Computed values

Crystal  Space group  Case  Method  Calculated band gap [eV]
Sc3Ir2Zn  P4/mmm  (110) surface, 4.5 Å film  HSE06  0.00